First-principles data

- Ge2 Pd1 Y1 (Cmcm, No. 63): r2SCAN Bader volume averaged over Y sites 16.1 Å^3, Bader volume averaged over Pd sites 20.9 Å^3, Bader volume averaged over Ge sites 20.2 Å^3
- Ac1 Sc1 Te4 Tl2 (P2/m, No. 10): r2SCAN+rVV10 electron effective mass along [100] 0.45 m_0, effective electron mass in the b direction 0.58 m_0, electron effective mass perpendicular to the ab plane 7.5 m_0
- Al2(SeO3)3·6H2O (P-62c, No. 190): r2SCAN+rVV10 zz component of the Al electric-field-gradient tensor in its principal axis system -0.29 ×10²¹ V/m², ηQ(Al) 0.00, Al NQCC (absolute value) 1.01 MHz, frequency of the uppermost Al NQR line 0.303 MHz, zz component of the Se electric-field-gradient tensor in its principal axis system -36.4 ×10²¹ V/m², ηQ(Se) 0.16
- Cr1 Nb3 Se6 (P6322, No. 182): r2SCAN ħω_p 0.97 eV, vF,rms 1.81 ×10⁵ m/s, product of electrical resistivity ρ and carrier mean free path λ 105 ×10⁻¹⁶ Ω m², ħω_p,min 0.94 eV, largest principal plasma frequency 1.03 eV, electrical resistivity times electron mean free path (ρ·λ) for transport along the best axis 91.9 ×10⁻¹⁶ Ω m²